Simulation summary

Sc2Ir2B (Pmmm) by r²SCAN -> formation enthalpy -0.89 eV/atom